First-principles data

| formula | symmetry | system | functional | remark | result |
|---|---|---|---|---|---|
| β-Si3N4 | - | point defect Bi_Si, charge 0, spin 1/2, about Cs symmetry, nucleus: Si with 4 N at 1.69 to 1.76 Å, 3.97 Å from the atom with the most spin | r2SCAN on HSE06 geometries | this charge is never the stable one; the isotropic part lacks core polarization | isotropic hyperfine interaction with the ²⁹Si nucleus 4.89 MHz; ²⁹Si anisotropic hyperfine parameter b (with A∥ = a + 2b) -0.89 MHz |
| diamond-cubic Ge | - | N_Ge–O_i, total magnetic moment 1 μB for q = 0 and 0 μB for q = -1 | r²SCAN | from an extrapolated curve; such barriers missed their lab check, and real ones can be far lower | Marcus activation energy for electron capture by the defect in charge state 0 0.00 eV; classical h⁺ capture barrier (CCD curve crossing, q_initial = -1) 0.01 eV; Marcus barrier for hole capture in charge state -1 0.00 eV |
| Rh | Fm-3m | step along [1-12] on the (110) surface, unreconstructed, one layer high, from the vicinal (7 5 -1) surface with terraces 6.5 Å wide, for the Rh atom with 10 neighbours within 3.20 Å | PBEsol | - | outward relaxation perpendicular to the vicinal surface relative to the bulk-terminated position 0.00 Å; mean bond-length relaxation (d − d_bulk)/d_bulk -0.6 %; occupied d-band center relative to the Fermi level -2.77 eV |
| clean (111) surface of palladium | - | N atom (in NH2; bonded to 2 H, and to 2 Pd of the surface) of the adsorbed product of the step NH3 → NH2* + H* (NH3 dissociates at a bond to H), surface coverage 0.95 nm⁻² | r2SCAN ΔSCF on r2SCAN+rVV10 geometries | the product may have lower forms | N 1s core-level binding energy (CLBE, Fermi-level reference, aligned to one measured peak) 397.73 eV |
| monoclinic Ga2O3 | - | Ca_Ga–Cl_O, charge +2, spin 1, on the Ga site with 4 O at a mean 1.84 Å and the O site with 3 Ga at a mean 1.91 Å, about C1 symmetry, nucleus: Ga with 6 O at 1.90 to 2.20 Å, 2.0 Å from the atom with the most spin | PBEsol on HSE06 geometries | - | nuclear quadrupole coupling constant (NQCC) of gallium-69 18.7 MHz; N↑ − N↓ in the atom's Voronoi cell -0.005 electrons |
| ferroelectric orthorhombic HfO2 | - | Si_Hf–Ta_Hf, charge -2, spin 1/2, about C1 symmetry, nucleus: O with 2 Hf at 2.01 to 2.21 Å and 1 Ta at 2.09 Å, 2.09 Å from the atom with the most spin | r2SCAN on HSE06 geometries | the electron may be partly the host's own; the sign means little, as η is near 1 | CQ(¹⁷O) 1.61 MHz |
| hexagonal NbB2 | P6/mmm | interstitial hydrogen (H_i) diffusion, in the (001) plane, along the overall fastest direction, excluding tunneling, 1 bar H2 atmosphere, hypothetical dilute solution without compound formation | r2SCAN+rVV10 + harmonic transition-state theory on rescaled r2SCAN geometries and vibrations | not checked against measurements; the real crystal is probably full of vacancies, unlike this ideal one | log₁₀ of the permeability Φ (atoms m⁻¹ s⁻¹) at 100 °C -18.4; log₁₀ of the permeability Φ (atoms m⁻¹ s⁻¹) at 400 °C -1.8; log₁₀ of the permeability Φ (atoms m⁻¹ s⁻¹) at 800 °C 5.9 |
| GaAs(110) clean surface | - | reaction Mg (adatom) + Ga (top layer) → Mg (top layer) + Ga (adatom) (incorporation of an adatom), A = 1.35 nm² per surface cell | r2SCAN+rVV10 | - | avg. Mg-substrate bond distance (adatom) 2.90 Å; average Mg–host bond length for Mg in the top layer 2.58 Å |
| amorphous In-Ga oxide (In:Ga = 1:5) | - | Ga atom (neighbours O at 1.80, 1.81, 2.03 and 2.03 Å; nearest metal Ga at 2.76 Å; 2.16 Å from the defect) at an O vacancy (charge +2; the missing O was bonded to 3 Ga; nearest metals Ga at 2.2 Å, Ga at 2.3 Å, Ga at 2.3 Å, Ga at 3.4 Å and In at 3.4 Å) | LAK ΔSCF on r2SCAN geometries | not checked against measurements; a learned potential made the glass; without the cell's charged background, about 0.2 eV higher per unit of positive charge | Ga 2p BE shift vs. mean Ga BE of the defect-free film 0.58 eV |
| OH-terminated α-cristobalite SiO2(101) with 4.9 OH nm⁻² as single silanols | - | reaction In-O-H* + AlMe3 → In-O-AlMe2* + CH4 (next cycle's ligand exchange; following O-H* + InMe3 → O-InMe2* + CH4 and then O-InMe2* + H2O → O-InMe(OH)* + CH4 and then O-InMe(OH)* + H2O → O-In(OH)2* + CH4; the grafted In is bonded to one O and one OH of the surface), in-plane supercell area of 1.63 nm² | HSE06-D3(BJ)//r2SCAN+rVV10 | not checked against measurements; the starting surface has a lower form | adsorption energy E_ads of the reactant (negative = exothermic) -1.84 eV; reaction energy from separated reactants to separated products -2.15 eV; energy of the adsorbed products relative to the separated reactants, prior to desorption -2.35 eV; ΔE_des (gaseous product) 0.20 eV |
| wurtzite AlN with Fe on 8.33% of the cation sites | - | stress-free, one quasi-random Al44Fe4N48 cell | LDA | the gap is narrow, which makes responses unsure | longitudinal bulk acoustic wave velocity along the c axis, open circuit 10.48 km s⁻¹ |
| gaseous CoS2 | - | name: cobalt disulfide | G0W0@ωB97X-D3(BJ)//ωB97X-D3(BJ) | not checked against measurements; a ground state's spin is unsure | electron binding energy of occupied level 1, numbered downward from the highest with degenerate levels taken together 9.4 eV; electron binding energy of occupied level 2, numbered downward from the highest with degenerate levels taken together 9.8 eV; electron binding energy of occupied level 3, numbered downward from the highest with degenerate levels taken together 10.1 eV; electron binding energy of occupied level 4, numbered downward from the highest with degenerate levels taken together 10.4 eV; electron binding energy of occupied level 5, numbered downward from the highest with degenerate levels taken together 10.6 eV; electron binding energy of occupied level 6, numbered downward from the highest with degenerate levels taken together 10.7 eV |